Simulation summary

a single Cu adatom on Ta(110) with Cr in a quarter of its top layer by PBEsol (remark: the added element's arrangement is assumed) → shortest distance to an Cr atom at the most stable adsorption site 2.38 angstrom, z$_{ad}$ − z$_{top}$(clean) at the lowest-energy site 1.67 angstrom, atoms-in-molecules (AIM) charge at the lowest-energy site -0.42 e, unsigned Hirshfeld spin moment of the adatom in its ground-state adsorption site 0.00 μ_B